Simulation summary

| Compound | Symmetry | Functional | Cohesive energy by the RPA [eV per atom] |
|---|---|---|---|
| TiCoB (titanium cobalt boride) | P-62m | the RPA on formation and cohesion (on PBEsol's orbitals) | 5.41 |